DFT results

| Crystal | Space group | Case | Functional | Result |
|---|---|---|---|---|
| trigonal AlOs3Si2 | P-3m1 | (10-10) surface plane | DFT-r2SCAN | work function φ 4.82 eV |
| trigonal Ga3Tl2Li3K4F18 | P-3m1 | (0001) surface plane | DFT-r2SCAN | E_surf 0.42 J/m2 |
| trigonal Pt3Bi2Te4 | P-3m1 | - | r2SCAN+D4 | B0 55 GPa |
| tetragonal Al8Nb3Ti | I4/mmm | - | DFT-r2SCAN | formation energy from the elements -0.46 eV per atom |